DFT results

Q: What does r2SCAN give for N at the Ru(0001)/TiN(001) coincidence interface (energetically preferred interstitial site, solute coverage of one atom per 1.01 nm², surface unit cells matched 16:11, relative rotation 4.3°, 3.1% and -0.2% strain on TiN) (remark: not checked against measurements; an idealized interface, with no sites tried inside the TiN)?
A: The segregation energy relative to an interstitial site in bulk Ru (negative = favorable segregation) is -1.27 eV.

Q: What does r2SCAN give for the O-doped (11-24)[1-100] symmetric tilt GB in hcp Ru (A = 0.65 nm² per solute) (remark: this method missed its lab check)?
A: The E_seg at the most stable segregation site, relative to an interstitial site in bulk Ru (negative if bound) is -1.96 eV.